Simulation summary

With r2SCAN with HSE06 band edges, we obtain for hydrogen at an interstitial site ($\mathrm{H_{i}}$) in tetragonal Cu$_{2}$AgPS$_{4}$ (I$\bar{4}$2m) a 300 K emission peak width (FWHM) for capture of a VBM hole by the 0 charge state of 0.40 eV. Calculations on Al on Sn's site in Janus SnSeS (P3m1) with DD-RSH-CAM yield a (+/0) donor level above the valence band of 0.64 eV, a (+/0) donor level below the conduction band of 1.23 eV, a (0/-) acceptor level above the valence band of 0.71 eV and a (0/-) acceptor level below the conduction band of 1.16 eV. Calculations on the (1$\bar{1}$1) surface of triclinic RuCuF$_{6}$ (P$\bar{1}$) (terminated by a half-occupied layer of F, with 2 F and CuRu beneath, from the bulk band edges) with DFT-HSE06 yield a conduction band minimum below the vacuum level of 5.9 eV. With DFT-r2SCAN, we obtain for the (11$\bar{1}$) surface of monoclinic ZrSi$_{2}$O$_{6}$ (C2/c) (O-terminated, with Si beneath) a change in distance of the outermost O atoms from the slab midplane on relaxation of -0.19 Å.